{"formula": "gaseous Co(CO)2(NO)(PMe3)⁻", "case": "doublet, anion of: dicarbonyl(nitrosyl)(trimethylphosphine)cobalt", "xc": "ωB97X-D3(BJ)", "maximum C–Co–N valence angle [°]": 125, "C-Co-P bond angle (min.) [°]": 99, "maximum C–Co–P valence angle [°]": 112, "nitrogen–cobalt–phosphorus angle [°]": 97}